According to optB88-vdW//rev-vdW-DF2, adsorbed TiCl on Si–Ti-terminated C54-TiSi2(131) (lattice constants ordered a < b < c) (remark: the same calculation in rev-vdW-DF2 missed its lab check) has a formation energy, ΔE_form, using solid Ti, HCl gas and H2 gas as references of -2.45 eV.
At the CCSD(T)//ωB97X-D3(BJ) level, the gas-phase reaction SiHCl3 + HCOOH → SiHCl2OCHO + HCl shows a reaction enthalpy ΔHr (298 K) of -1.3 kJ/mol.
According to RPBE on r2SCAN+rVV10 geometries, a single Li atom on free-standing graphene with a divacancy whose rim is decorated with one H on each of its 4 atoms (remark: not checked against measurements) has a barrier to cross the sheet from its landing position of 0.48 eV.
According to r2SCAN+SOC + Boltzmann transport with a constant relaxation time, LiYGa4 [P-6m2] (at the r2SCAN equilibrium geometry) (remark: the same calculation in r2SCAN missed its lab check on Hall coefficients for a constant mean free path; the mean Hall coefficient's sign depends on the scattering that is assumed) has an initial slope dρ_H/dB of the ordinary Hall resistivity for B ∥ a at 295 K (negative if electron-like) of -2.42 ×10⁻¹⁰ m³/C, a low-field ordinary Hall coeff. (295 K, B ∥ c, n-type negative) of 83.7 ×10⁻¹⁰ m³/C and a directionally averaged low-field Hall coefficient R0 at T = 295 K of 26.3 ×10⁻¹⁰ m³/C.